Simulation summary

When the Al2Br6 crystal (crystal of discrete molecules packed in P21/c, 2 f.u. in the primitive cell) is calculated with rev-vdW-DF2, the average Al–Br bond length is 2.352 Å, the shortest Br···Br contact between neighboring molecules is 3.89 Å and the smallest intermolecular Br–Al separation is 3.84 Å.